Simulation summary

With rev-vdW-DF2//r2SCAN+rVV10, we obtain for MoCl5 adsorbed on a full inhibitor layer of butanethiol (bound by BuSH + F* → C4H9S* + HF; 4.2 per nm²) on a-HfO₂ surface covered with fluorine at 6.7 atoms/nm² (simulation cell cross-section 1.19 nm²) (remark: not checked against measurements; one patch of a glass that a learned potential made; the slab has a lower form) a non-dissociative adsorption energy (negative if bound) of -0.70 eV.

Calculations on bis(acetylacetonato)dioxomolybdenum adsorbed on a full inhibitor layer of butanethiol (bound by BuSH → C4H9S* + ½ H2; 5.6 per nm²) on clean TiN(100) surface (simulation cell cross-section 1.78 nm²) with rev-vdW-DF2//r2SCAN+rVV10 (remark: not checked against measurements; its electronic state is in doubt; the reference layer relaxed to a lower form) yield a non-dissociative adsorption energy (negative if bound) of -0.54 eV.

Calculations on MoCl5 adsorbed on a full inhibitor layer of pinacolborane (bound by HBpin → BC6H12O2* + ½ H2; 2.7 per nm²), less one molecule per cell, on bare W(110) (1.48 nm² cell) with optB88-vdW//r2SCAN+rVV10 (remark: not checked against measurements) yield a non-dissociative adsorption energy (negative if bound) of -6.12 eV.

Calculations on H2 adsorbed on a full inhibitor layer of thiophene (bound by thiophene → C4H3S* + ½ H2; 4.7 per nm²) on bare Cu(111) (1.48 nm² cell) with RPBE//r2SCAN+rVV10 (remark: r2SCAN+rVV10 missed its lab check on layers' densities and losses) yield a non-dissociative adsorption energy (negative if bound) of 0.01 eV.

Calculations on (1,3-cyclohexadiene)(methylcyclopentadienyl)iridium adsorbed on methylated amorphous SiO₂ with 2.8 Si-CH₃/nm² and 1.4 OH/nm² (model of SiOCH) (simulation cell cross-section 1.45 nm²) with rev-vdW-DF2//r2SCAN+rVV10 (remark: not checked against measurements; one patch of a glass that a learned potential made; the slab may have a lower form) yield a non-dissociative adsorption energy (negative if bound) of -0.70 eV.

With r2SCAN+rVV10, we obtain for bis(ethylcyclopentadienyl)ruthenium adsorbed on a full inhibitor layer of CF3C2H4SH (bound by CF3C2H4SH → C3H4SF3* + ½ H2; 5.7 per nm²), less one molecule per cell, on bare Ru(0001) (1.57 nm² cell) (remark: not checked against measurements; the reference layer relaxed to a lower form) a non-dissociative adsorption energy (negative if bound) of -0.79 eV.